{"formula": "MgHg15Be16Te32", "sg": "I-4", "xc": "HSEsol", "formation enthalpy [eV per atom]": -0.4}
{"formula": "orthorhombic In₅As₃Se₃", "sg": "Pmm2", "xc": "r²SCAN", "formation enthalpy [eV per atom]": -0.5}
{"formula": "tetragonal YRu₂Si₂ (yttrium ruthenium silicide)", "sg": "I4/mmm", "xc": "r²SCAN", "formation enthalpy [eV per atom]": -1.0}
{"formula": "trigonal LiCaGaF₆ (lithium calcium gallium fluoride)", "sg": "P3̄1c", "xc": "r²SCAN+rVV10", "formation enthalpy [eV per atom]": -3.5}
{"formula": "tetragonal Co₄Al₂₀C (cobalt aluminum carbide)", "sg": "P4̄2m", "case": "non-spin-polarized", "xc": "r²SCAN", "formation enthalpy [eV per atom]": -0.1}
{"formula": "orthorhombic Ti₂MoSi₆ (titanium molybdenum silicide)", "sg": "C222", "xc": "r²SCAN", "formation enthalpy [eV per atom]": -0.5}
{"formula": "monoclinic Ca₂Pd₉Ge₃ (calcium palladium germanide)", "sg": "C2/c", "xc": "r²SCAN", "formation enthalpy [eV per atom]": -0.7}
{"formula": "Mg2C3", "sg": "Pnnm", "xc": "HSE", "formation enthalpy [eV per atom]": 0.2, "experiment": "formation enthalpy 79.5 kJ/mol (298 K)"}
{"formula": "tetragonal bismuth copper oxyselenide", "sg": "P4/nmm", "xc": "r²SCAN+rVV10", "formation enthalpy [eV per atom]": -0.8}
{"formula": "monoclinic Cu₂ZnSiTe₃S", "sg": "Cm", "xc": "r²SCAN", "formation enthalpy [eV per atom]": -0.3}
{"formula": "hexagonal Sc-Ni-In compound ScNiIn", "sg": "P6̄2m", "xc": "r²SCAN", "formation enthalpy [eV per atom]": -0.5}
{"formula": "LiNbO3-type manganese titanate", "xc": "r²SCAN+U+rVV10", "formation enthalpy [eV per atom]": -2.8, "experiment": "MnTiO3 (R-3): formation enthalpy -1355.6 kJ/mol (298 K)"}
{"formula": "orthorhombic ZrTaN₃ (zirconium tantalum nitride)", "sg": "Ibca", "xc": "r²SCAN", "formation enthalpy [eV per atom]": -1.5}
{"formula": "BaSO4", "sg": "Pnma", "xc": "HSE", "formation enthalpy [eV per atom]": -2.4, "experiment": "formation enthalpy -1473.2 kJ/mol (298 K)"}
{"formula": "rhombohedral KInCr₂O₈ (potassium indium chromium oxide)", "sg": "R3̄", "xc": "r²SCAN+rVV10", "formation enthalpy [eV per atom]": -2.0}
{"formula": "orthorhombic HfZr₂N (hafnium zirconium nitride)", "sg": "Cmc2₁", "xc": "r²SCAN", "formation enthalpy [eV per atom]": -1.0}